Within DFT (r2SCAN), LaSr2NaSe4 (space group P2/m) (biaxial ε∥ = -1.5%, (001) plane) is found to have an energy relative to the unstrained cell of 3.298 meV/atom and a mean in-plane stress, positive in tension of -1.217 GPa.
Within DFT (r2SCAN), TaNbAsP (space group Pc) (+1.5% biaxial strain in the (010) plane, other dimensions held) is found to have an energy relative to the unstrained cell of 10.55 meV/atom and a mean in-plane stress, positive in tension of 6.487 GPa.